1. Ti₆AlInN₂ (#225): LDA (VWN) (remark: doubtful: it includes the strain energy of another functional's geometry) formation energy referenced to the Pm-3m phases of Ti₃InN and Ti₃AlN 5.769 meV per atom